DFT results

[HSE06] O vacancy near the amorphous HfO2/amorphous InGa3Zn2O8 interface, 0.1 Å into the amorphous HfO2 from interface 2 (remark: one site in one model; one charge is only metastable; the defect moves or rebonds away from this site; a lower structure may be missing; this method missed its lab check): Fermi level above the amorphous InGa3Zn2O8 VBM at which charge states +2 and +1 have equal formation energy = 4.42 eV, Fermi level above the amorphous InGa3Zn2O8 VBM at which charge states +2 and 0 have equal formation energy = 3.50 eV
[r²SCAN] V_O with added N near the a-Al2O3/a-InGa3Zn2O8 interface, 0.8 Å into the amorphous InGa3Zn2O8 from interface 2 (remark: one site in one model; a metastable level in HSE06; the glass itself may hold the carrier; the same calculation in HSE06 missed its lab check): Fermi level above the amorphous InGa3Zn2O8 VBM at which charge states +1 and 0 have equal formation energy = 1.27 eV, Fermi level above the amorphous InGa3Zn2O8 VBM at which charge states 0 and -1 have equal formation energy = 1.50 eV